First-principles data

## orthorhombic AcNaPb2S2Se2 (Imm2, #44)
B3PW91 results
remark: doubtful: it includes the strain energy of another functional's geometry
E_mix (ref. NaAcPb2S4 and NaAcPb2Se4, both I4/mmm): 7.132 meV/atom